Calculated properties

When Cd3Mg2Te5 (R3m) (+0.8% biaxial strain in the (0001) plane) is calculated with LAK, the hole effective mass (harmonic mean over directions) is 0.347 m0. When chalcopyrite CuBSe2 (I-42d) (-4.5% biaxial strain in the (001) plane) is calculated with SOGGA11-X, the calculated electronic band gap is 4.55 eV. We ran DFT (PBEsol) on tetragonal In3Pt4Ge (I4/mmm) and found that its volume per atom is 17.1 Å³/atom. When monoclinic ordered In0.6Sc0.4N (C2/m) (+2% uniaxial strain along [001]) is calculated with TPSS, the calculated electronic band gap is 1.20 eV.